| compound | space group | system | theory | result |
|---|---|---|---|---|
| CaRh3InGe | P-6m2 | - | LDA (VWN) | near-Fermi-level density of states (DOS, window half-width ≈ 0.2 eV) 0.542 states/eV per atom |
| ZrSe3 | P21/m | -3% biaxial strain in the (001) plane | SCAN+rVV10 | near-Fermi-level density of states (DOS, window half-width ≈ 0.2 eV) 0.086 states/eV per atom; elastic strain energy 18.09 meV per atom; avg. in-plane stress (+ = tension) -4.091 GPa |